At the HSE06@PBE level, neutral Bi_Sb in a sheet of SnBiSbS4 (28-atom simulation cell) (remark: doubtful) shows an ionization potential of 6.13 eV. At the PBEsol level, a thin (001)-oriented layer of sodium thallide (thickness ≈ 8 Å, Ag substituted for the outermost Na) shows a computed band gap of 0.00 eV. At the PBE0@PBE level, a sheet of SnGe2Si3P6 shows an ionization potential of 6.41 eV. According to r2SCAN, P_O in scheelite strontium tungstate [I41/a] (1 in every 16 substituted) has a net spin moment of the cell of 1 μB and a largest spin moment on one atom of 0.326 μB. According to PBEsol, InAlO3 [Cm] has a computed band gap of 1.77 eV. According to PBEsol, ordered SnS1.25Se0.75 [Cm] has a lattice constant a of 12.84 Å, a lattice constant b of 7.422 Å and a lattice constant c of 7.474 Å. As measured, GaAs (F-43m) has an ionisation energy of 5.56 eV. According to PBE+D4, the (11-20) face of wurtzite gallium arsenide (6.0 Å thick film) has an ionization potential of 5.16 eV. According to PBE, the (001) surface of AuAg3 [Pmmn] (5.0 Å film) (remark: doubtful: the k-mesh, or the interpolation on it, may be too coarse) has a density of states within about 0.2 eV of the Fermi level of 0.270 states/eV per atom. At the r2SCAN level, the (10-10) surface of Al5InSb6 [P31m] (13.1 Å film) shows a computed band gap of 1.18 eV. According to PBEsol, the (11-20) face of Si2CGe [R3m] (6.7 Å thick film) has a work function of 4.54 eV. At the PBE level, the (11-20) surface of GaAl4Sb5 [R3m] (6.6 Å film) shows a surface energy of 0.55 J/m². At the PET-OMAD-S (machine-learned potential) level, YScInN3 [Imm2] shows an energy of formation of -1.22 eV per atom.